Simulation summary

compound & system & functional & remark & TS energy vs. gas-phase reactant [eV] \\
\hline
reaction Rh(C2H4)2(Cp)* → Rh(C2H4)(Cp)* + C2H4* on Rh(211) precovered with 1.7 (Cp) per nm² & in-plane cell area 1.78 nm² & r²SCAN+rVV10//rev-vdW-DF2 & the same calculation in rev-vdW-DF2 missed its lab check on clean surfaces' barriers; the layer rearranges into a higher form than its reference, and a lower one may exist; the search may have missed a lower arrangement of the layer; the slab's lower magnetic state isn't used & -3.27 \\
the reaction HCOOH* → COOH* + H* on Mo(110) precovered with 7.1 CO per nm² & 1.12 nm² cell & rev-vdW-DF2 & this method missed its lab check on clean surfaces' barriers; the barrier may be too high, as the path starts above the reactants' lowest state; any barrier to entering the layer is left out & -1.00 \\